DFT results

HSE06 predicts that free-standing monolayer WSe2 (2H) under 2% biaxial tension (remark: such values missed their lab check) has a valence-band-maximum energy with respect to the vacuum level of -5.56 eV.
ωB97M-V//ωB97X-D3(BJ) gives dissociative ionization of gaseous SiOI into SiO + I⁺ + 2 e⁻ by electron impact (remark: not checked against measurements) a thermodynamic threshold energy at 0 K of 10.68 eV.
r²SCAN gives Cr_i at the 30° Shockley partial in Si [Fd-3m] (Burgers vector 1/6⟨112⟩, line along ⟨110⟩, glide plane (111), core structure: glide set, with its core atoms paired along the line, one defect per 15.4 Å of line) a nearest-neighbour distance of Cr in the bulk, charge state +1 of 2.47 Å, a Löwdin atomic charge on Cr in the bulk (q = +1) of 0.72 e and a local magnetic moment of Cr in the bulk host, charge state +1 (Hirshfeld partitioning) of 3.52 Bohr magnetons.
r2SCAN+rVV10 predicts that the reaction SiH4(g) → SiH3* + H* (dissociative adsorption; SiH3 goes to the Al atom and H to the N atom) at two top atoms that surface each other across a trough (bare Al and bare N) on clean AlN (10-10) facet (1.23 nm² slab cell) (remark: this method missed its lab check on barriers) has an activation energy from the adsorbed state of 0.57 eV, a TS energy vs. separated reactants of 0.02 eV and a backward reaction barrier of 1.60 eV.
PBEsol on HSE06 geometries gives Zr_Al in corundum (Al2O3) (charge 0, spin 1/2, about C1 symmetry, nucleus: Al with 6 O at 1.83 to 1.98 Å, 3.64 Å from the atom with the most spin) (remark: the isotropic part lacks core polarization) an isotropic component of the aluminum-27 hyperfine interaction of 26.2 MHz and a ²⁷Al anisotropic hyperfine constant b (A∥ = a + 2b) of 0.98 MHz.
CCSD(T)//ωB97X-D3(BJ) predicts that the gas-phase dissociation TaOF2 → TaOF + F (remark: not checked against measurements) has a 0 K bond dissociation energy of 6.64 eV.
r²SCAN predicts that an O atom (bonded to 1 In, 1 Ga and 2 Zn; 2.61 Å from the defect) at an O vacancy (charge +2; the missing O was bonded to 1 In, 1 Ga and 2 Zn; nearest metals Zn at 2.0 Å, Ga at 2.1 Å, Zn at 2.1 Å, In at 2.9 Å and Zn at 3.1 Å) in a-InGaZnO4 at a low density of 4.75 g/cm³ (remark: not checked against measurements; a learned potential made the glass; without the cell's charged background, about 0.2 eV higher per unit of positive charge; with the core hole its sign may differ) has an initial-state ΔBE(O 1s) vs. the O mean in the defect-free film of 0.03 eV and a change in the atom's initial-state O 1s binding energy on introducing the defect of -0.03 eV.
HSE06 band edges on the r2SCAN+rVV10 line-up gives (001)-oriented polar orthorhombic Hf0.5Zr0.5O2 (space group Pca2_1) between short-circuited (110)-oriented molybdenum electrodes (8-cation-plane ordered alloy film, Mo (bcc) strained to match, abrupt contacts, up-polarized single-domain state, P vs. cubic fluorite, top contact with 1/2 added F per terminal cation) (remark: this method missed its lab check) an n-type SBH (polarization away from the interface) of 2.08 eV, an electron barrier height for polarization directed toward the interface of 2.17 eV, a hole Schottky barrier height with polarization pointing away from the interface of 3.67 eV and a φBp at the interface where P points from the film into the electrode of 3.58 eV.
rev-vdW-DF2 predicts that MoF6(a) + H(a) → MoF5(a) + HF(a) on Mo3Si(110) (Si-terminated) has a molybdenum-fluorine distance in the activated complex (bond being broken) of 2.21 Å, a dTS(F-H), forming bond of 1.27 Å, a ν‡ (magnitude of the imaginary frequency, fixed slab) of 1131 cm-1, a transition-state net Bader charge of the adsorbate of -1.18 e and a zero-point vibrational energy correction to the forward reaction barrier of -0.10 eV.
scalar-relativistic r2SCAN predicts that the fluorine–rhenium neutral-atom pair in isolation (lowest state identified, spin-unrestricted SCF) has a net number of unpaired spins at a separation of 0.5 Å of 2, a net number of unpaired spins at a separation of 0.6 Å of 2, a net number of unpaired spins at a separation of 0.7 Å of 0.00, a net number of unpaired spins at a separation of 0.8 Å of 0.00, a net number of unpaired spins at a separation of 0.9 Å of 0.00 and a net number of unpaired spins at a separation of 1 Å of 0.00.
HSE06 predicts that polar orthorhombic (Pca21) Hf0.5Zr0.5O2 with Dy on 18.8% of the cation sites and compensating vacancies on 4.69% of the O sites (stress-free, one quasi-random Hf13Zr13Dy6O61 cell) (remark: not checked against measurements; the polar phase is strongly distorted; a more distorted form of the stress-free polar phase is lower; uncertain, as one strain is very soft) has a Hill average of the bulk modulus, KH of 193 GPa and a polycrystalline shear modulus in the Hill approximation of 83 GPa.
r2SCAN+rVV10 predicts that a free-standing wurtzite (P6_3mc) GaN(11-20) slab with 10 cation layers (equilibrium in-plane lattice, per-area values based on the as-cut area, adsorbate-free) (remark: the same calculation in HSE06 missed its lab check; the k-mesh can miss a band edge) has a bulk-referenced ionization potential (average of the two surfaces) of 6.09 eV.
rev-vdW-DF2 predicts that a 4-atom Al cluster on bare InP(110) (unreacted with the surface) (remark: the same calculation in r2SCAN+rVV10 missed its lab check; may include a change of the surface itself; rests on an intact structure that is metastable against reacting with the surface; the heaped form may be barely stable, or a saddle; the flat form isn't level) has an energy of the heaped or upright form less the flat-lying form of 0.79 eV.
PBEsol + defect scattering theory predicts that WSi2 [I4/mmm] (remark: not checked against measurements; this defect holds the excess only above a site fraction of about 2e-05 at 400 °C; only the initial slope, as a whole at.% may add far less; may not be converged with the cell's size; spin-orbit coupling would change it) has a dilute-limit residual resistivity increase per at.% of excess W, off-stoichiometry accommodated by W antisites on the Si sublattice of 55.6 micro-ohm cm.
r2SCAN+rVV10 predicts that a free-standing (100) film of 12 cation layers cut from polar orthorhombic (Pmn21) HfO2 (indexed on a 3.4 × 5.1 × 3.8 Å cell, bare) (remark: not checked against measurements) has a cation layer 1–2 spacing (surface layer = 1, avg. of both sides) of 1.349 Å, a cation layer 2–3 spacing (surface layer = 1, avg. of both sides) of 1.921 Å, a cation layer 3–4 spacing (surface layer = 1, avg. of both sides) of 1.595 Å, a cation layer 4–5 spacing (surface layer = 1, avg. of both sides) of 1.764 Å, a cation layer 5–6 spacing (surface layer = 1, avg. of both sides) of 1.664 Å and a cation layer 6–7 spacing (surface layer = 1, avg. of both sides) of 1.734 Å.
RPBE//r2SCAN+rVV10 predicts that the reaction Cu* + WCl6(g) → [1 W in Cu's place, with 5 Cl adsorbed]* + CuCl(g) at a top Cu atom (originally bonded to 1 O) on clean Cu2O(111) slab (lateral cell area of 1.24 nm²) (remark: not checked against measurements; a state may be metastable; its electronic state is in doubt; the new atom lies far from the old one's site) has a ΔE_rxn of the conversion of -3.90 eV.